First-principles data

[LDA] germanium-doped tetragonal ZrO2 (P42/nmc) at 12.5% cation substitution, dopants stacked in consecutive adjacent cation planes normal to the polar structure's c axis, supercell of Zr28Ge4O64, σ_ij = 0 for all components (remark: the same calculation in r2SCAN+rVV10 missed its lab check): energy relative to the antipolar Pbca phase = -119.9 meV per formula unit